First-principles data

Task: estimate the rVV10 result for a 2D form of alpha-stannous selenide (Pnma, #62) (2 layers).
Answer: mean NN distance 2.779 angstrom, z_max − z_min of the atomic positions 8.854 angstrom and mean spacing of neighbouring layers 5.928 angstrom

Task: estimate the PBEsol result for the (100) surface of ZrO2 (P42/nmc) (9.0 Å film).
Answer: mean NN distance 2.056 angstrom, extent of the slab's atomic coordinates along the surface normal 7.307 angstrom and minimum interatomic distance 2.015 angstrom